Calculated properties

At the MACE-MPA-0 (machine-learned potential) level, TaIrRhIn [I-4m2] shows an elastic constant C44 of 102.0 GPa, a Poisson's ratio (Hill average) of 0.328, a longitudinal speed of sound in a polycrystal of 4.930 km/s, a transverse speed of sound in a polycrystal of 2.496 km/s and an elastic Debye temperature of 328.7 K. According to PET-MAD-S 1.6 (machine-learned potential), W3Te4 [P63/m] has an elastic constant C44 of 40.32 GPa, a Poisson's ratio (Hill average) of 0.231, a longitudinal speed of sound in a polycrystal of 3.337 km/s, a transverse speed of sound in a polycrystal of 1.973 km/s and an elastic Debye temperature of 224.2 K. According to PET-MAD-S 1.6 (machine-learned potential), tetragonal MgScIrPt [P4mm, No. 99] has an elastic constant C44 of 79.39 GPa and a Poisson's ratio (Hill average) of 0.309. According to PET-OMat-S+D3(BJ) (machine-learned potential), BaSrPH [P63mc] has an elastic constant C44 of 19.89 GPa, a Poisson's ratio (Hill average) of 0.294, a longitudinal speed of sound in a polycrystal of 3.752 km/s, a transverse speed of sound in a polycrystal of 2.027 km/s and an elastic Debye temperature of 221.7 K. At the PET-OMat-S (machine-learned potential) level, tetragonal NaAgH<sub>3</sub> [I4/mmm, No. 139] shows an elastic constant C44 of 26.17 GPa, a Poisson's ratio (Hill average) of 0.286, a longitudinal speed of sound in a polycrystal of 4.806 km/s, a transverse speed of sound in a polycrystal of 2.630 km/s and an elastic Debye temperature of 396.6 K. According to PET-OMAD-S (machine-learned potential), Zr3Cd3Cu2 [P-62m] (remark: doubtful: it relaxed to a cell whose proportions differ from the given one's by over 8%) has an elastic constant C44 of 54.55 GPa, a Poisson's ratio (Hill average) of 0.338, a longitudinal speed of sound in a polycrystal of 4.168 km/s, a transverse speed of sound in a polycrystal of 2.062 km/s and an elastic Debye temperature of 260.0 K. According to PET-OMat-S (machine-learned potential), tetragonal Ti<sub>3</sub>Ge [I4/mmm, No. 139] has an elastic constant C44 of 71.15 GPa and a Poisson's ratio (Hill average) of 0.307. At the MACE-MPA-0 (machine-learned potential) level, trigonal Au<sub>9</sub>CdIn<sub>2</sub> [P-3m1, No. 164] shows an elastic constant C44 of 12.28 GPa, a Poisson's ratio (Hill average) of 0.443, a longitudinal speed of sound in a polycrystal of 2.864 km/s, a transverse speed of sound in a polycrystal of 0.916 km/s and an elastic Debye temperature of 116.8 K. According to PET-OMat-S (machine-learned potential), rhombohedral KLi<sub>2</sub>Sb [R3m, No. 160] has an elastic constant C44 of 2.51 GPa and a Poisson's ratio (Hill average) of 0.255. At the vdW-DF2 level, rhombohedral Cu<sub>2</sub>SnBr<sub>6</sub> [R-3, No. 148] shows an elastic constant C44 of 3.47 GPa and a Poisson's ratio (Hill average) of 0.302. According to MACE-MPA-0 (machine-learned potential), hexagonal CsLiS [P-6m2, No. 187] has an elastic constant C44 of 11.78 GPa, a Poisson's ratio (Hill average) of 0.238, a longitudinal speed of sound in a polycrystal of 3.669 km/s, a transverse speed of sound in a polycrystal of 2.150 km/s and an elastic Debye temperature of 233.6 K. According to PET-OMat-S (machine-learned potential), tetragonal LaCo<sub>2</sub>Al<sub>2</sub>B [P4/mmm, No. 123] has an elastic constant C44 of 78.09 GPa, a Poisson's ratio (Hill average) of 0.271, a longitudinal speed of sound in a polycrystal of 5.629 km/s, a transverse speed of sound in a polycrystal of 3.157 km/s and an elastic Debye temperature of 420.8 K.